Computed values

r²SCAN ΔSCF on r²SCAN+rVV10 geometries predicts that a surface Mo atom (bonded to 10 Mo, and to Al of the adsorbate; 0.1 Å above the adsorbate-free surface's top heavy atom; one of 2 alike) beside intact adsorbed AlMe2Cl on adsorbate-free Mo(110) (adsorption density 0.89 nm⁻²) (remark: its lab check passed, but had no case like this; at best metastable, as a reacted form is lower) has a binding energy of the Mo 3d5/2 photoemission line (zero at the Fermi level, calibrated using one measured line) of 227.76 eV, a Mo 3d5/2 BE shift from the substrate signal of -0.14 eV, an initial-state part of BE(Mo 3d5/2) − BE(substrate Mo 3d5/2) of -0.01 eV and a final-state contribution to the Mo 3d5/2 core-level shift relative to the substrate peak of -0.13 eV.